[HSE06 ΔSCF on r2SCAN+rVV10 geometries] hydroxylated monoclinic HfO2(-111) surface (2.3 terminal OH/nm², 2.3 bridging OH/nm²), surface Hf atom (bonded to 6 O, and to O of the adsorbate; 1.6 Å below the adsorbate-free surface's top heavy atom) beside intact adsorbed O3, coverage 0.76 per nm² (remark: its lab check passed, but had no case like this; its calibration, in a metal, may not carry over; less sure for a transition metal in a compound): Hf 4f7/2 BE (vs. E_vac of the adsorbate-free surface, one-point calibration to experiment) = 21.78 eV